With r2SCAN+rVV10, we obtain for a free-standing (-111) slab of monoclinic (P21/c) HfO₂ with 5 cation layers (with 2 × (O replaced by NH) on each face per 44 Å² cell) (remark: not checked against measurements) a mean d(M–O_4c) at the surface of 2.18 angstrom and an average Bader charge of 4-fold coordinated surface O of -1.35 e. Calculations on single Ta atom on unsupported 1H-phase MoS₂ monolayer with one substitutional O at an upper-face S site (where it lands from above) with r2SCAN+rVV10 yield a Q_B(Ta) of 1.47 e, an atomic moment of tantalum by Hirshfeld analysis of 1.06 Bohr magnetons, a net magnetic moment (spin) of 1 Bohr magnetons, a shortest Ta-O distance of 1.84 angstrom, a shortest Ta-S distance of 2.42 angstrom and a shortest Ta-Mo distance of 2.54 angstrom. With rev-vdW-DF2//r2SCAN+rVV10, we obtain for the etch step (*Si)SiH2F + H2O(g) → *SiH + SiH2F(OH)(g) (H2O breaking the last Si-Si back bond) on Si(111), with one H on each top Si atom (1.15 nm² cell) (remark: not checked against measurements) an adsorption energy E_ads before reaction (negative = exothermic) of -0.20 eV, a ΣE(isolated products) − ΣE(isolated reactants) of -0.75 eV, a relative energy of the adsorbed product state (separated reactants = 0) of -0.95 eV and an E_des of the gaseous product of 0.20 eV. With r2SCAN on r2SCAN+rVV10 geometries, we obtain for a surface O atom (bonded to 2 Zr, and to Mo of the adsorbate; 0.9 Å below the adsorbate-free surface's top heavy atom) beside the adsorbed product of the step O-H* + MoO2Cl2 → O-MoO2Cl* + HCl on hydroxylated monoclinic ZrO2(001), with 7.5 bridging OH per nm² (coverage 0.93 per nm²) (remark: the product may have lower forms) a Q_Bader of O (ground state) of -1.29 e and a Bader atomic charge q(O) in the core-hole final state, hole charge counted of -0.81 e. Calculations on N on Al's site in wurtzite AlN (space group P63mc) (charge +1, spin 1/2, about Cs symmetry, nucleus: Al with 4 N at 1.86 to 2.11 Å, 3.12 Å from the atom with the most spin) with DD-PBE0 on HSE06 geometries (remark: the isotropic part lacks core polarization) yield an a_iso(²⁷Al) of 24.2 MHz and a b(²⁷Al) = (A_∥ − A_iso)/2 of 3.20 MHz. Calculations on an As–N defect pair (As_Si–N_O) in alpha-quartz SiO₂ (space group P3₂21) (charge -1, spin 1/2, about C1 symmetry, nucleus: O with 1 Si at 1.60 Å and 1 As at 1.95 Å, 1.95 Å from the atom with the most spin) with hybrid DFT (HSE06) (remark: this charge is never the stable one; the sign means little, as η is near 1) yield a ¹⁷O NQCC of -4.74 MHz and an asymmetry parameter η of 0.97. Calculations on the reaction nPrCOOH → C4H7O2* + H* (by C-H scission; nPrCOOH = butanoic acid) on bare Ru(0001) (1.01 nm² cell) with r2SCAN+rVV10 yield a C–H separation at the saddle point for the bond that breaks of 1.44 angstrom, a lower bound on the saddle-point imaginary frequency of 782 1/cm and a zero-point vibrational energy (ZPVE) correction to the transition-state energy vs separated reactants of -0.20 eV. Calculations on an O atom (bonded to 1 In and 3 Zn; 3.33 Å from the defect) at interstitial H (charge +1; as a hydroxyl; nearest metals Zn at 2.2 Å, Ga at 2.5 Å, Ga at 2.8 Å, Zn at 2.8 Å and In at 3.0 Å) in amorphous oxide with a metal composition of In:Ga:Zn = 3:1:2 with HSE06 on r2SCAN geometries (remark: such values missed their lab check; a learned potential made the glass) yield a ¹⁷O quadrupolar coupling constant C_Q of -2.25 MHz.